Calculated properties

tetragonal ordered Hf0.5Zr0.5N [P4/mmm] was studied in DFT-LDA, where its density of states within about 0.2 eV of the Fermi level equals 0.311 states/eV per atom.